Zr7Ni2As8 [Pm]
functional: r2SCAN
formation energy: -1.09 eV/atom

LiSn2Te3 [Immm]
functional: r2SCAN+rVV10
formation energy: -0.48 eV/atom

CaMg15O16 [Cmmm]
functional: HSE06
formation energy: -2.78 eV/atom

hexagonal tantalum sulfide (TaS) [P-6m2]
functional: r2SCAN
formation energy: -0.80 eV/atom

tetragonal strontium lead selenide (SrPbSe2) [I41/amd]
functional: r2SCAN+rVV10
formation energy: -1.53 eV/atom

trigonal Ge3Te2Se [P-3m1]
functional: r2SCAN+rVV10
formation energy: -0.06 eV/atom

higher manganese silicide Mn4Si7
functional: r2SCAN
formation energy: -0.24 eV/atom
expt.: formation enthalpy = -73.7 kcal/mol (tetragonal, 298 K)

Ag15Cu8Hg(PO4)8 [P1]
functional: r2SCAN
formation energy: -1.25 eV/atom

PbTiI6 [P-1]
functional: r2SCAN+rVV10
formation energy: -0.78 eV/atom

hexagonal tantalum gold nitride (Ta3Au4N2) [P63/mmc]
functional: r2SCAN
formation energy: -0.60 eV/atom

Cs2PdS [P63/mmc]
functional: r2SCAN
formation energy: -0.72 eV/atom

cubic MgPt2Al intermetallic [Fm-3m]
functional: r2SCAN
formation energy: -0.97 eV/atom